germanium in Fd-3m, No. 227, ordered alloy with Al on 1 of 16 Ge sites, neutral Ge15Al supercell, space group F-43m; DFT-r2SCAN (remark: good to about 1 Å³); solute-induced change in volume ΔV per atom of aluminum, referenced to the pure matrix 2.2 Å^3